Calculated properties

cubic ordered AlSb0.75As0.25 (space group P-43m), interstitial Ru atom (Ru_i), alloy with an ordered atomic arrangement by r²SCAN+rVV10 with HSE06 band edges (remark: a lower state may be missing; a charge may not be stable) => lowest stable charge -1 e
rutile TiO2 with 1 Y for Ti and 1 Sb for Ti in 16 formula units, lowest arrangement found, stress-free, space group Cm by DD-PBE0 on r²SCAN+rVV10 geometries (remark: not checked against measurements; the rutile cell can't hold a distortion that may lower it) => calculated band gap 3.12 eV
gas-phase dissociation nacnac → CH3NC(CH3)CHCCH3 + NMe, parent molecule: the neutral radical of the N,N'-dimethyl-2,4-pentanediiminato ligand by CCSD(T)//ωB97X-D3(BJ) (remark: not checked against measurements) => bond dissociation energy at 0 K 4.10 eV
clean Pd(111) surface, N atom (in H3N2; bonded to H and N, and to Pd of the surface) of the adsorbed product of the step N2H4 → NHNH2* + H* (N2H4 dissociates at a bond to H), adsorbed at an areal density of 0.95/nm² by r²SCAN+rVV10 (remark: the product may have lower forms) => bond length N-H 1.03 Å, bond length N-N 1.41 Å, bond length N-Pd (to the surface) 2.03 Å, height above the adsorbate-free surface's top heavy atom 2.0 Å
reaction Sc(acac)3* → Sc(CH3C(O)CHC(CH2)O)(acac)2* + H* on Al/Sc-terminated Al3Sc(111) precovered with 3.4 C2H5 per nm², 2.03 nm² cell, acac: acetylacetonate by harmonic transition-state theory on optB88-vdW//rev-vdW-DF2 (remark: the same calculation in rev-vdW-DF2 missed its lab check on clean surfaces' barriers; any barrier to entering the layer is left out; may be too fast, as any rise to the separated fragments isn't counted) => log10 of the reaction probability per collision from the gas (300 °C, if the layer doesn't block it) -1.0
Ga adatom defect in free-standing monolayer WS2 (2H phase) by HSE06 (remark: a shallow level, mostly set by the cell's size; depends on the cell's size; such values missed their lab check) => transition level above valence band (+1/0) 1.86 eV, transition level below conduction band (+1/0) 0.51 eV, transition level relative to the vacuum level (+1/0) -4.26 eV
indium gallium oxide (amorphous, 1 In per 2 Ga), In atom (bonded to 6 O; 3.55 Å from the defect) at an O vacancy (charge +2; the missing O was bonded to 2 In and 1 Ga; nearest metals Ga at 2.2 Å, In at 2.5 Å, Ga at 2.5 Å, In at 2.9 Å and In at 3.5 Å) by r2SCAN (remark: such values missed their lab check, which had only other elements; a learned potential made the glass) => quadrupole coupling C_Q of ¹¹⁵In 172 MHz, field-gradient asymmetry η 0.56
parallel bilayer of MgBr2 on GaSe in AbbA AbC stacking, site order bottom to top, uppercase = anion, coherently strained layers by HSE06-D3(BJ) on r²SCAN+rVV10 geometries (remark: not checked against measurements) => electrostatic potential step (vacuum above minus below) 31.5 mV
beta-gallium sesquioxide, Mg-Ge pair (Mg_Ga–Ge_Ga), charge +1, spin 1/2, on the Ga site with 4 O at a mean 1.84 Å and the Ga site with 6 O at a mean 2.00 Å, about C1 symmetry, nucleus: Mg with 6 O at 1.99 to 2.11 Å, part of the defect, 2.1 Å from the atom with the most spin by r²SCAN on HSE06 geometries => quadrupole coupling eQVzz/h of ²⁵Mg -4.25 MHz, net spin on the atom (in its Voronoi cell) -0.003 electrons
a free-standing (001) film of 6 cation layers cut from tetragonal (P42/nmc) HfO2, indexed on a 3.6 × 3.6 × 5.2 Å cell, with 1 × (O replaced by 2 Cl) on each face per 25 Å² cell by one-shot HSE06 on r²SCAN+rVV10 orbitals and geometries (remark: not checked against measurements; it may have no barrier to the lower form; only metastable; the k-mesh can miss a band edge) => ionisation energy (mean of both faces) 8.53 eV, electron affinity (mean of both faces) 3.91 eV
monoclinic zirconium(IV) oxide, Ta-N pair (Ta_Zr–N_O), charge +1, spin 1/2, on the O site with 3 Zr at a mean 2.09 Å, about C1 symmetry, nucleus: O with 3 Zr at 2.03 to 2.18 Å, 2.81 Å from the atom with the most spin by HSE06 (remark: this charge is never the stable one) => net p spin on the atom (in its PAW sphere) 0.024 electrons
Co (space group P63/mmc), in tension along [10-10], other stresses relaxed by PBEsol (remark: not checked against measurements; in PBEsol an instability sets in before the peak) => engineering tensile strain at the peak stress 22.5 %
(0001) face of alpha-quartz SiO2 bearing 9.7 geminal silanols per square nanometer, etch step (*O)SiF3 + FNO(g) → *ONO + SiF4(g) (FNO breaking the last Si-O back bond; once the site has reacted with 1 HF), 1.44 nm² surface cell by HSE06-D3(BJ)//r²SCAN+rVV10 with a ωB97M-V cluster correction (remark: not checked against measurements) => adsorption energy before reaction (negative if bound) -0.20 eV, reaction energy (from the separated reactants to the separated products) 0.35 eV, reaction energy (from the separated reactants to the adsorbed products, before desorption) -0.08 eV
romarchite (tin(II) oxide), vacancy-K pair (V_O–K_Sn), charge +1, atom: K with 3 O at 2.60 to 2.62 Å, part of the defect by r²SCAN ΔSCF (remark: such values missed their lab check, which had only other elements) => core-level K 2p binding-energy shift (relative to K on Sn's site at charge -1) 0.77 eV, initial-state part of the K 2p shift (relative to K on Sn's site at charge -1) 0.75 eV, final-state (screening) part of the K 2p shift (relative to K on Sn's site at charge -1) 0.02 eV
cubic Sc2O3 (space group Ia-3), F on O's site next to a vacancy of O, charge -3 by r2SCAN (remark: such values missed their lab check) => initial-state O 1s binding-energy shift from the perfect crystal (mean over 2 atoms 4.2 Å from the defect's centre) -0.52 eV, initial-state O 1s binding-energy shift from the perfect crystal (one atom 5.4 Å from the defect's centre) -0.79 eV
the reaction SiHCl* → SiCl* + H* on Rh(100) by harmonic transition-state theory on optB88-vdW//rev-vdW-DF2 (remark: the same calculation in rev-vdW-DF2 missed its lab check on barriers; the saddle is mainly another motion than the bond's breaking) => log10 of the forward rate constant in s⁻¹ (200 °C) 9.9, log10 of the forward rate constant in s⁻¹ (300 °C) 10.4, log10 of the forward rate constant in s⁻¹ (400 °C) 10.7, log10 of the backward rate constant in s⁻¹ (300 °C, per site at unit coverages) -0.2
gaseous Pd(PMe3), name: (trimethylphosphine)palladium by binary-encounter-Bethe (BEB) theory on G0W0 levels//ωB97X-D3(BJ) (remark: not checked against measurements) => total electron-impact ionization cross section at 50 eV 22.6 Å², total electron-impact ionization cross section at 70 eV 23.3 Å², total electron-impact ionization cross section at 100 eV 22.3 Å², total electron-impact ionization cross section at 200 eV 17.6 Å², total electron-impact ionization cross section at 500 eV 10.3 Å², total electron-impact ionization cross section at 1000 eV 6.22 Å²
Cl:Si0.5Ge0.5(100)-2×1 with one terminal Cl on each of the two atoms of every dimer, one impact of a neutral 50 eV Ar atom, incident at 90° to the surface plane, undeflected path 1.58 Å from Cl and 1.82 Å from Si, respectively 1.9 Å above and 2.5 Å below the highest host atom, depth positive below that atom, target temperature 0 K by r²SCAN molecular dynamics (remark: one trajectory, not a mean) => distance from the projectile to its nearest atom (at 27.4 fs) 2.21 Å, distance from the projectile to its nearest atom (at 32.1 fs) 2.45 Å, distance from the projectile to its nearest atom (at 61.1 fs) 1.49 Å, distance from the projectile to its nearest atom (at 168.6 fs) 2.68 Å, distance from the projectile to its nearest atom (at 336.6 fs) 2.56 Å, distance from the projectile to its nearest atom (at 543.6 fs) 3.23 Å
zinc-blende gallium monophosphide, Si-O pair (Si_Ga–O_P), charge 0, Cs symmetry, local vibrational mode: the 3rd highest of 6 by RPBE at r²SCAN's lattice => harmonic wavenumber (64-site cell, one k-point) 436 cm-1
gallium zinc oxide (amorphous, 1 Ga per 1 Zn), H atom (neighbours Ga at 1.54 Å (which has 3 O); nearest O at 2.71 and 2.78 Å) at an O vacancy holding one H (charge -1; as H on metal; the missing O was bonded to 2 Ga and 1 Zn; nearest metals Zn at 1.7 Å, Ga at 1.7 Å, Ga at 2.1 Å, Zn at 3.4 Å and Ga at 3.5 Å) by LAK on r²SCAN geometries (remark: such values missed their lab check, which had only other elements; a learned potential made the glass; metals trap two of the electrons) => quadrupole coupling C_Q of ²H 0.084 MHz, field-gradient asymmetry η 0.08
the reaction RhCl(CO)2* → Rh(CO)2* + Cl* on Si-terminated MnP-type RhSi(011) (axes b < a < c) precovered with 12.6 H per nm², 1.58 nm² cell by optB88-vdW//rev-vdW-DF2 (remark: the same calculation in rev-vdW-DF2 missed its lab check on clean surfaces' barriers; the layer rearranges into a higher form than its reference, and a lower one may exist) => energy of the transition state relative to the gas-phase reactant -1.94 eV, energy of the transition state less that on the clean surface, both relative to the gas 1.42 eV
conversion of adsorbed Si2H6 to adsorbed SiH3SiH2 plus adsorbed hydrogen on Ir(211) covered beforehand by 1.6 hfac per nm², 1.82 nm² cell, hfac: hexafluoroacetylacetonate by optB88-vdW//rev-vdW-DF2 (remark: the same calculation in rev-vdW-DF2 missed its lab check on clean surfaces' barriers; a bond is so stretched that an adsorbate may be little more than its pieces) => reverse activation barrier from the separately adsorbed products 2.59 eV
single Ti adatom at a triangular-microfacet step edge (B step) on the (111) face of Cu by r²SCAN+rVV10 (remark: this method missed its lab check on metal adatoms) => adsorption energy at the step's foot, from the free atom (negative if bound) -4.259 eV
H-terminated Si(110) (one H per surface Si atom), etch step (*Si)(*SiH)SiF2 + H2O2(g) → (*SiH)SiF2(OH) + *Si(OH) (H2O2 breaking the Si-Si back bond; once the site has reacted with 1 HF), 1.25 nm² surface cell by r²SCAN+rVV10 => zero-point correction to the adsorption energy before reaction 0.05 eV, zero-point correction to the reaction energy (from the separated reactants to the product) 0.06 eV
non-crystalline In–Ga–Zn oxide with [In]:[Ga]:[Zn] = 3:2:1, O atom (bonded to 1 In, 1 Ga and 2 Zn at 1.84 to 2.21 Å), melt-quench model no. 3, without defects by r²SCAN with semicore states (remark: such values missed their lab check; a learned potential made the glass) => quadrupole coupling C_Q of ¹⁷O 1.89 MHz
tetragonal Os2Al3 (space group I4/mmm), isolated 2.2 nm thick (110) slab, decomposed using atomic-sphere projections, conduction along [1-10] at 300 K, film of 10 atomic planes by r2SCAN => share of the ballistic conductance (layer 1 from the top, Al/Os) 20.2 %, share of the ballistic conductance (layer 2 from the top, Al/Os) 8.6 %, share of the ballistic conductance (layer 3 from the top, Al/Os) 6.8 %, share of the ballistic conductance (layer 4 from the top, Al/Os) 7.4 %, share of the ballistic conductance (layer 5 from the top, Al/Os) 7.0 %
rhodium interstitial in amorphous MgSiO3, q = -1 e, Fermi level in mid-gap, arithmetic mean over the global-minimum sites of the cells by r²SCAN+rVV10 on r²SCAN geometries (remark: not checked against measurements; a learned potential made the glass) => solution energy (against bulk Rh) 3.74 eV, solution energy (against a free Rh atom) -2.05 eV
non-crystalline In–Ga–Zn oxide with [In]:[Ga]:[Zn] = 3:1:2, O atom (bonded to 1 In, 1 Ga and 2 Zn; to 2 In, 1 Ga and 1 Zn without the defect; 3.15 Å from the defect) at interstitial H (charge -1; as a hydroxyl; nearest metals Zn at 2.4 Å, Zn at 2.5 Å, Ga at 2.9 Å, Ga at 3.2 Å and In at 3.3 Å) by r2SCAN (remark: such values missed their lab check; a learned potential made the glass; it may ionize in a larger cell; metals trap two of the electrons, and in HSE06 such forms are almost never as stable as charge +1; includes a lasting rearrangement of the glass) => quadrupole coupling C_Q of ¹⁷O -3.30 MHz, field-gradient asymmetry η 0.45
exchange reaction TaH2(CH3O)3(g) + BH3(g) → TaH3(CH3O)2(g) + BH2OCH3(g) by r²SCAN-D4//ωB97X-D3(BJ) (remark: not checked against measurements) => reaction enthalpy at 298 K -1.4 kJ/mol
pristine MgO (100) facet, C atom (in C4F5; bonded to C and F, and to O of the surface) of reacted hexafluorobutadiene (split into C4F5 (on Mg and O) and F (on Mg)), adsorbed at an areal density of 0.71/nm² by HSE06 ΔSCF on r²SCAN+rVV10 geometries (remark: its lab check passed, but had no case like this; other products may be lower) => core-level C 1s binding energy (from the vacuum level of the adsorbate-free surface, calibrated to one measured line) 293.36 eV
AlN (wurtzite), Be content 25% and Ge content 25% of cation sites, zero stress, single Al24Be12Ge12N48 SQS, lowest-energy unconstrained switching path found, 48 f.u. reversed by LDA (remark: not checked against measurements) => switching barrier 94.8 meV per formula unit
BP (F-43m) with 6.25% of the P atoms replaced by S (2.7×10²¹ cm⁻³), periodically doped with neutral impurities, r2SCAN cell parameters from before doping, excluding SOC by TASK on r²SCAN geometries (remark: not checked against measurements) => number of free electrons per dopant 1